Ta$_{2}$Ti$_{2}$GeSi (space group P4mm, #99), on the lattice of Ta2V2GeSi | PBEsol | c-axis resistivity scaling figure of merit (ρ$_{0λ}$): 23.80 10⁻¹⁶ Ω m²
SrPt$_{3}$P (strontium platinum phosphide) (space group I4mm, #107) | r2SCAN | c-axis resistivity scaling figure of merit (ρ$_{0λ}$): 10.31 10⁻¹⁶ Ω m²
ordered Ba$_{2}$Sb$_{0.5}$As$_{0.5}$ (space group P4/mmm, #123), on the lattice of Sr4SbAs | r2SCAN | c-axis resistivity scaling figure of merit (ρ$_{0λ}$): 39.49 10⁻¹⁶ Ω m²
TaSb$_{2}$ (tantalum antimonide) (space group P4/nmm, #129), on the lattice of HfSb2 | PBEsol | c-axis resistivity scaling figure of merit (ρ$_{0λ}$): 29.96 10⁻¹⁶ Ω m²
CaAlNbIr2 (space group I-4m2) | r2SCAN | c-axis resistivity scaling figure of merit (ρ$_{0λ}$): 12.98 10⁻¹⁶ Ω m²
Ag-Au-In-Sn compound Ag$_{3}$AuInSn (space group P3m1, #156), on the lattice of Pd3AuInSn | PBEsol | c-axis resistivity scaling figure of merit (ρ$_{0λ}$): 12.13 10⁻¹⁶ Ω m²
Mg-Zn-Ga compound MgZnGa (space group P6$_{3}$/mmc, #194) | r2SCAN | c-axis resistivity scaling figure of merit (ρ$_{0λ}$): 6.609 10⁻¹⁶ Ω m²
Ta$_{4}$CoSi (tantalum cobalt silicide) (space group I422, #97) | r2SCAN | c-axis resistivity scaling figure of merit (ρ$_{0λ}$): 13.23 10⁻¹⁶ Ω m²